Computed values

Formula	Space group	Method	Orientationally averaged effective hole mass (harmonic average) [m_e]
stannite Cu2ZnGeS4	I-42m	PBEsol	0.268